Simulation summary

Crystal & Space group & System & Method & Remark & Mean distance from N to 2 O neighbours (for the defect's N) [Å] \\
\hline
monoclinic HfO2 & P21/c & In on Hf's site next to N on O's site, charge +3, at a 3-fold site of O, C1 symmetry & PBEsol at r²SCAN's lattice & - & 1.364 \\
InGaZnO4 (indium gallium zinc oxide) & P2/m & N in an interstitial position (N_i), row-type Ga/Zn arrangement, net charge: +3, defect symmetry: C1 & HSE06 at r²SCAN's lattice & further local modes may be missing & 1.243 \\
monoclinic zirconium oxide & P21/c & N in an interstitial position (N_i), C1 geometry, q = +2 & PBEsol at r²SCAN's lattice & - & 1.365 \\
bixbyite indium sesquioxide & Ia-3 & N in an interstitial position (N_i), C2 geometry, q = +3 & PBEsol at r²SCAN's lattice & - & 1.272 \\